First-principles data

Within r2SCAN+rVV10, the reaction F* + aniline → NHPh* + HF on a-Al$_2$O$_3$ with 7.2 F/nm² (simulation cell cross-section 1.11 nm²) (remark: this method missed its lab check on barriers; one patch of a glass that a learned potential made; the slab has a lower form) is found to have a transition-state energy (relative to the separated reactants) of 0.26 eV.

The reaction O-[C3H9Si]* + Ru(EtCp)2 → O-Ru(EtCp)* + [C3H9Si]EtCp (Ru(EtCp)2 = bis(ethylcyclopentadienyl)ruthenium) at a full inhibitor layer of (dimethylamino)trimethylsilane (bound by SiMe3(NMe2) + H* → SiC3H9* + C2H7N; 2.0 per nm²), less one molecule per cell, on β-Si$_3$N$_4$(0001) with surface group densities of 6.0 nm⁻² (OH) and 6.0 nm⁻² (NH) (simulation cell cross-section 1.50 nm²) was studied in r2SCAN+rVV10 (remark: not checked against measurements; from a constrained structure, not a true saddle; the slab has a lower form), where its transition-state energy (relative to the separated reactants) equals 4.68 eV and its activation barrier (from the adsorbed state) equals 5.80 eV.

Within optB88-vdW//r2SCAN+rVV10, the reaction [C5HF6O2]* + RuO4 → [C5HF6O2]O2RuO2* at a full inhibitor layer of hexafluoroacetylacetone (enol) (bound by Hhfac → C5HO2F6* + ½ H2; 2.5 per nm²) on clean ruthenium (0001) surface (simulation cell cross-section 1.57 nm²) (remark: not checked against measurements) is found to have a transition-state energy (relative to the separated reactants) of 0.58 eV, an activation barrier (from the adsorbed state) of 0.96 eV and a reaction energy (from the separated reactants to the adsorbed products) of -0.30 eV.

The etch step (*O)SiF3 + HF(g) + HF(g) → *OH + HF(g) + SiF4(g) (HF breaking the last Si-O back bond, with a second HF as the proton's relay; once the site has reacted with 2 HF) on F/α-cristobalite SiO$_2$(101) at a coverage of 4.9 nm⁻² (supercell cross-section 1.63 nm²) was studied in RPBE//r2SCAN+rVV10 (remark: r2SCAN+rVV10 missed its lab check on barriers), where its transition-state energy (relative to the separated reactants) equals 1.42 eV and its reverse barrier (from the adsorbed products) equals 1.67 eV.

The reaction Hf(NMe2)4 → C8H23HfN4* + H* (by C-H scission; Hf(NMe2)4 = tetrakis(dimethylamido)hafnium) at a full inhibitor layer of methanesulfonic acid (bound by MeSO3H → CH3SO3* + ½ H2; 6.1 per nm²), less one molecule per cell, on bare W(110) (1.48 nm² cell) was studied in optB88-vdW//r2SCAN+rVV10 (remark: not checked against measurements; a lower path may exist; an unconfirmed saddle; the inhibitors move aside, over an unknown barrier), where its transition-state energy (relative to the separated reactants) equals 0.74 eV and its shift of the transition-state energy by the inhibitor (inhibited less uninhibited surface, each at its best site) equals 3.66 eV.